Calculated properties

Compound & Case & Method & Remark & Result \\
\hline
layered hexagonal ZnO with In donors on 8.33% of the cation sublattice and compensating metal-site vacancies on 4.17% of it, flat layers imposed & zero external stress, random alloy modelled by one Zn$_{42}$In$_{4}$O$_{48}$ SQS & HSE06 on r2SCAN+rVV10 geometries & this method missed its lab check & calculated bandgap (counting any defect levels) 2.53 eV \\
wurtzite gallium nitride & F$_{\mathrm{N}}$-Ca$_{\mathrm{Ga}}$ associate, charge 0, spin 1/2, about C1 symmetry, nucleus: Ga with 4 N at 1.93 to 1.95 Å, 3.12 Å from the atom with the most spin & HSE06 hybrid DFT & this charge is never the stable one; the isotropic part lacks core polarization & principal value of A(⁶⁹Ga) closest to zero 83.9 MHz; intermediate-magnitude principal value of the ⁶⁹Ga hyperfine tensor 84.5 MHz; largest-magnitude principal value of the ⁶⁹Ga hyperfine tensor 96.5 MHz \\
bare, distorted (100) surface of cubic TaN & C atom (bonded to 3 H and C; one of 4 alike) of intact adsorbed Zr(NEtMe)4, 0.65 nm⁻² coverage & RPBE ΔSCF on r2SCAN+rVV10 geometries & its lab check passed, but had no case like this; the thin slab distorts; the surface is metastable, as it has a lower form; the slab is probably too thin, so it may be 0.4 eV off; the hole is probably overscreened in this small cell; a charge-transfer final state, so the main line may lie higher & C 1s core-level binding energy (CLBE, Fermi-level reference, aligned to one measured peak) 286.27 eV \\
hydroxylated monoclinic HfO2(-111), with 2.3 terminal OH, 2.3 bridging OH and 2.3 H2O per nm² & reaction O-H* + ZnEt2 → O-ZnEt* + C2H6 (first ligand exchange), 1.31 nm² cell & r2SCAN+rVV10 & other bonds change too & TS distance between the H and C atoms that become bonded 1.45 Å; TS distance between the Zn and O atoms that become bonded 2.05 Å; TS bond length of the O–H bond that is cleaved 1.21 Å; TS bond length of the Zn–C bond that is cleaved 2.13 Å; lower bound on the imaginary frequency of the transition state 966 cm⁻¹ \\